First-principles data

TaCu3 (P4/mmm)
functional: r2SCAN
heat of formation: 0.09 eV/atom

hexagonal Nb2MnFe3 (P63/mmc)
functional: r2SCAN
heat of formation: -0.03 eV/atom

orthorhombic BiTi8O7 (Cmmm)
functional: r2SCAN
heat of formation: -2.46 eV/atom

tetragonal AlCrSbO6 (P42nm)
functional: r2SCAN
heat of formation: -2.25 eV/atom